Si:V (Fd-3m, [V] = 3.9×10²⁰ cm⁻³, 0.781% of Si sites), periodic dopants in charge state q = 0, undoped lattice parameters from r2SCAN, w/o SOC
functional: r²SCAN
remark: not checked against measurements; its carriers are neither clearly free nor bound
centroid of the majority-spin V d resonance in the valence band relative to E_VBM: -0.31 eV
bottom of the majority-spin V d level in the valence band (above the valence band edge): -1.10 eV
upper edge of the majority-spin V d band in the valence band, relative to the VBM: -0.11 eV
majority-spin V d-level occupancy in the VB: 98 %
share on V of the majority-spin V d level in the valence band: 64 %